Computed values

Q: What does DFT (PBEsol) give for Ti2VPtN in P4/mmm, No. 123 ((110) plane strained biaxially by -1%)?
A: The volume is 13 Å³/atom.